Simulation summary

glassy TiO₂, reaction Ti-O + CH3OH → Ti-OCH3 + H-O of one molecule with one Ti-O bond, in the activated complex formed at one typical 1.96 Å bond, where the attacked Ti has 6 O ligands and the departing O binds 3 Ti at 99° and 102° to that bond
functional: r²SCAN+rVV10
remark: a learned potential made the glass; other bonds change too; the attacked bond doesn't fully break
net Bader charge of the titanium atom under attack: 2.30 e
Bader charge on the leaving O atom: -1.30 e
Bader charge on the O atom of the molecule: -1.14 e
Bader charge of the transferred hydrogen: 0.66 e